DFT results

Se5Te [C2, no. 5], Se-site N, Wyckoff site 4c, atomic coordinates 0.11, 0.61, 0.34 by HSE06 → (0/-1) CTL above the VBM 0.58 eV, (0/-1) CTL below the CBM 0.80 eV
MnO6Sr2Ti [Fm-3m, no. 225], (110) surface, terminated by half a plane of O over Sr2MnTiO2, from the bulk band edges by HSE06 → ionization potential 7.22 eV
AgInSSe [Cc, no. 9], Se-site F, defect formation energy minimized over growth conditions by r²SCAN+rVV10 with HSE06 band edges → formation energy with the Fermi level at midgap 1.09 eV
MgCu2-type Al2Lu, (111) surface, terminated by half a plane of Lu over 3 Al by r2SCAN → E_vac − EF 2.83 eV
Bi3GaS6 [Cmc2_1, no. 36], (110) surface, terminated by S over Bi by r²SCAN+rVV10 → outward relaxation of surface S atoms relative to the slab center -0.07 angstrom
Ge, In-S pair (In_Ge–S_Ge) by HSE06 (remark: a level of In_Ge–S_Ge(-1) may be missing) → binding energy Eb (positive means attraction) for Fermi level at the conduction band minimum 0.78 eV
L21 Co2MnSi, (111) surface, terminated by Mn over Co by r2SCAN → E_vac − EF 4.01 eV
La3O6Sc [R-3, no. 148], (11-20) surface, terminated by half a plane of La over O by r2SCAN → surface energy per unit area 1.25 J m⁻²